DFT results

| crystal | symmetry | theory | remark | magnetic moment [μB/atom] |
|---|---|---|---|---|
| ScSBr | Pmmn | r²SCAN+rVV10 | - | 0.00 |
| MgCoO3 | Fddd | r²SCAN+U | - | 0.00 |
| InGa3Se6 | P21 | r²SCAN+rVV10 | - | 0.00 |
| Sc3MgSi | I4/mcm | r2SCAN | - | 0.00 |
| Zr3O | P6222 | PBEsol | - | 0.00 |
| Y5Si2 | C2/m | r2SCAN | - | 0.00 |
| Y4InN5 | R-3m | r²SCAN+rVV10 | - | 0.00 |
| VCrMn4Co6B6 | Pm | r2SCAN | - | 1.10 |
| CaFe8In4V2O24 | P-3m1 | r²SCAN+U | - | 0.00 |
| Eu3Dy2Si3 | P4/mbm | r2SCAN | 4f moments left out; the magnetic order is undecided | 1.87 |
| BaSr2MoSe6 | I4/mcm | r2SCAN | the magnetic order is undecided | 0.00 |
| TiTa3N6 | C2/m | r2SCAN | - | 0.00 |